We ran evGW0 on RbHf2(AsO4)3 (R-3c, No. 167) and found that its theoretical electronic band gap is 7.85 eV. We ran HSE06 on RbYS4 (P4/nbm) and found that its theoretical electronic band gap is 2.01 eV.